Formula  Space group  Functional  Remark  Result
ordered Hf0.75Zr0.25S1.25Te0.75  P3m1  PET-OMat-S (machine-learned potential)  doubtful: it includes the strain energy of another functional's geometry  formation energy -1.29 eV/atom
AlCr4  I4/m  DFT (r2SCAN)  doubtful: the reference from which the result counts may be unsound  formation energy 0.13 eV/atom
Se6SnTaZr  Cm  r2SCAN+rVV10  -  volume 25.0 Å³/atom
Al3As3B5N5  P3m1  DFT (PBEsol)  -  density of states within about 0.4 eV of the Fermi level 0.079 states/eV per atom